Formula  Case  Functional  Remark  Differential reaction energy per molecule from 3.21 to 3.85 molecules/nm² (negative = favorable) [eV]  Differential reaction energy per molecule from 3.85 to 4.81 molecules/nm² (negative = favorable) [eV]
bare Ni(111)  ordered monolayer of the phosphonic acid C11H26NO3P (R-PO(OH)2 → RPO3H* + ½ H2, R = 11-aminoundecyl)  BEEF-vdW on rev-vdW-DF2 geometries  not checked against measurements; a small difference, which magnifies errors  -1.2  -2.9